Computed values

Q: What does LDA give for a neutral Ir vacancy defect (VIr) (6-fold site) in Ir3Ni5Si8 [Cm] (32-atom simulation cell, with respect to the elemental phases) (remark: doubtful: it includes the strain energy of another functional's geometry)?
A: The E_f is 2.58 eV.

Q: What does HSE06 give for the (001) surface of NiCuTe [P4/nmm] (5.8 Å film) (remark: doubtful: it includes the strain energy of another functional's geometry)?
A: The surface energy per unit area is 0.41 J/m².

Task: estimate the rVV10 result for a sheet of RhSbS3 [P2_1/m] (2 ML).
Answer: cleaving energy 0.39 J/m²

Q: What does rev-vdW-DF2 give for a sheet of TiCr3Te8 [R-3m] (2 ML)?
A: The work function Φ is 5.20 eV.

Q: What does optB88-vdW give for a neutral Cr vacancy defect (VCr) in ZrCrB [P4/nmm] (24-atom simulation cell, with respect to the elemental phases) (remark: doubtful: it includes the strain energy of another functional's geometry)?
A: The E_f is 2.69 eV.

Q: What does r2SCAN give for Fe7InN2 [Fm-3m]?
A: The formation energy from the elements is 0.00 eV per atom.

Task: estimate the HSE06 result for the Nb2Au3 (110) surface [I4/mmm] (film 6.1 angstroms in thickness).
Answer: DOS within ~0.2 eV of EF 0.581 states/eV per atom

Task: estimate the r2SCAN result for TaZn3 [P6_3/mmc].
Answer: DOS within ~0.4 eV of EF 0.312 states/eV per atom

Q: What does optPBE-vdW give for a (10-10) film of Nb6CN2 (around 9 Å in thickness, indices relative to the ordered structure's axes, outermost Nb exchanged for W)?
A: The work function Φ is 4.64 eV.

Task: estimate the r2SCAN result for Li incorporated on the Au sublattice (LiAu) (12-fold site) in Au4AgCu2 [Pbam] (substituted fraction x = 1/16).
Answer: substitution energy -0.98 eV

Task: estimate the r2SCAN result for the UTi2O6 (110) surface [C2/m] (film 6.8 angstroms in thickness).
Answer: maximum local spin moment 1.646 μ_B

Task: estimate the r2SCAN+rVV10 result for Cl incorporated on the O sublattice (ClO) (1-fold site) in SrFeCr2O8 [P-3] (substituted fraction x = 1/24) (remark: doubtful: it includes the strain energy of another functional's geometry).
Answer: substitution energy 0.80 eV

Task: estimate the HSE06 result for a neutral Y antisite on the Sc site (YSc) in Y2Sc2Ge2N [I4/mmm] (35-atom simulation cell, with respect to the elemental phases) (remark: doubtful: it includes the strain energy of another functional's geometry).
Answer: E_f 0.85 eV

Q: What does r2SCAN give for Sr incorporated on the La sublattice (SrLa) in double perovskite MgLa2GeO6 (substituted fraction x = 1/6) (remark: doubtful: the cells may be in different spin or electronic states, so their differences needn't come from the stated change)?
A: The computed maximum bandgap in the neighbourhood of the Fermi energy is 4.949 eV.

Task: estimate the optB86b-vdW result for Ta2WMoS8 [P3m1].
Answer: DOS within ~0.4 eV of EF 0.331 states/eV per atom

Q: What does EAM (force field) give for TaMoWAl [I4/mmm] (remark: doubtful: it relaxed to a cell whose proportions differ from the given one's by over 8%)?
A: The Debye temperature (elastic) is 320.8 K.